Computed values

crystal & symmetry & functional & energy offset between the first and second valence bands [eV] \\
\hline
K$_{3}$HoBi$_{2}$Se$_{6}$ & C2/m, #12 & r²SCAN+rVV10 & 0.21 \\
C$_{16}$H$_{13}$ClO$_{3}$S & P$\bar{1}$, #2 & r²SCAN+rVV10 & 0.05 \\